Simulation summary

Task: estimate the HSE12 result for Ga3GeCN3 [Pm] (at 3 GPa).
Answer: calculated bandgap energy 3.76 eV

Task: estimate the WC result for TiCu2Al3 [Pm].
Answer: calculated bandgap energy 0.00 eV

Q: What does HSE06 give for ordered In0.25Ga0.75As [Pmm2]?
A: The calculated bandgap energy is 0.97 eV.
As measured, In0.25Ga0.75As (alloy, F-43m) has a band gap of 1.18 eV (film, strained on GaAs, optical measurement).

Q: What does GLLB-SC give for Ga2GeSe [I-42d] (at 6 GPa)?
A: The calculated bandgap energy is 1.48 eV.

Task: estimate the HSE06 result for MnNi4 [I4/m] (remark: doubtful: it relaxed to a cell whose proportions differ from the given one's by over 8%).
Answer: calculated bandgap energy 0.00 eV

Task: estimate the HSE06 result for ordered MgS0.4Se0.2Te0.4 [Cm].
Answer: calculated bandgap energy 2.84 eV

Task: estimate the MVS result for Al3N2As [I-4m2] (on the lattice of Al3N2P).
Answer: calculated bandgap energy 0.00 eV

Q: What does OFR2 give for ZrPdCu4 [F-43m]?
A: The calculated bandgap energy is 0.00 eV.

Q: What does M08-SO give for RbK2H2F [I4/mmm] (+1.5% biaxial strain in the (001) plane)?
A: The calculated bandgap energy is 6.62 eV.

Task: estimate the PBEsol result for ordered In0.5Al0.5P0.5As0.5 [R3m] (-1% biaxial strain in the (0001) plane).
Answer: calculated bandgap energy 1.21 eV

Task: estimate the HSE06 result for TaPtAl [Imma].
Answer: calculated bandgap energy 0.00 eV

Task: estimate the HSE06 result for SnN3Cl [P2_1/m].
Answer: calculated bandgap energy 3.01 eV

Task: estimate the WC result for Sr2PtGe [Amm2].
Answer: calculated bandgap energy 0.00 eV

Task: estimate the HISS result for TaNb2P5 [Cmc2_1].
Answer: calculated bandgap energy 0.00 eV

Q: What does DD-PBE0 give for CuAu-ordered Ga0.5Al0.5As (at 8 GPa)?
A: The calculated bandgap energy is 1.76 eV.

Q: What does HSE06 give for K4Li4Te3Se [Pm]?
A: The calculated bandgap energy is 3.25 eV.